strontium scandate (SrSc₂O₄) (Fd3̄m, #227) by DFT (r2SCAN) -> wavenumber of the lowest-lying optical phonon at the Brillouin zone centre (negative if imaginary) 151.3 cm⁻¹, orientation-averaged phonon thermal conductivity at 300 K 7.694 W/mK, mean phonon thermal conductivity κph at 300 K, excluding phonon-isotope scattering 7.707 W/mK